First-principles data

- C15 NpOs2: DFT-r2SCAN field gradient Vzz (Os) -25.1 ×10²¹ V/m², field gradient's asymmetry (Os) 0.00, quadrupole coupling size (Os) 522 MHz, highest NQR line (Os) 261 MHz
- monoclinic Cr2VS4 (Cm): DFT-r2SCAN rms displacement along one axis at 0 K (Cr) 0.042 Å, rms displacement along one axis at 0 K (V) 0.043 Å, rms displacement along one axis at 0 K (S) 0.047 Å
- γ′-TaCo3, V_Ta[0], Ta-rich chemical potentials: DFT-r2SCAN (remark: ends as Co on Ta's site, 4.4 Å from a vacancy of Co) formation energy 2.60 eV
- NiPdPt2 (R-3m): DFT-r2SCAN field gradient Vzz (Pt) 2.63 ×10²¹ V/m², field gradient's asymmetry (Pt) 0.00
- monoclinic Lu5Ru2O12 (C2/m), (001) face, terminated by half a layer of Ru over 2 O, from the bulk band edges: DFT-HSE06 surface electron affinity 5.73 eV
- orthorhombic BiTaO4 (Pnna), Ti_Ta, in the growth environment that most promotes this defect: r²SCAN with HSE06 band edges (remark: further charges may be stable) formation energy with Fermi level at valence band top (charge +1) 0.42 eV
- Ba4O3 (P-43m), interstitial H: r²SCAN+rVV10 with HSE06 band edges zero phonon line (hole capture at charge 0) 0.27 eV, relaxation energy (hole capture at charge 0) 0.10 eV, mean phonon energy (hole capture at charge 0) 40 meV, lower bound on the Huang Rhys factor (hole capture at charge 0) 2.5, classical barrier to nonradiative capture (hole capture at charge 0) 0.07 eV
- tetragonal LaRhPtGa2 (P4/nmm): DFT-r2SCAN field gradient Vzz (Pt) 10.0 ×10²¹ V/m², field gradient's asymmetry (Pt) 0.00
- trigonal Ag2InAlO4 (P-3m1), Mg_In, Δμ from equilibrium with the host's decomposition products: r²SCAN with HSE06 band edges formation energy with Fermi level at valence band top (charge 0) 0.82 eV, formation energy with Fermi level at valence band top (charge -1) 0.99 eV
- cubic RbNpS3 (Pm-3m), 237Np Mössbauer spectroscopy: r²SCAN+rVV10 isomer shift against NpAl2 (Np) -17 mm/s, quadrupole coupling (Np) 0.00 mm/s
- orthorhombic Sc2AuSi (Amm2), 197Au Mössbauer spectroscopy: DFT-r2SCAN quadrupole splitting (Au) 1.66 mm/s, field gradient Vzz (Au) 14.7 ×10²¹ V/m², field gradient's asymmetry (Au) 0.64
- BiF3(100)/KPrO2(0001) heterojunction: r²SCAN+rVV10 with HSE06 band edges (remark: 4f levels left out; this method missed its lab check) conduction offset (film less substrate) -2.35 eV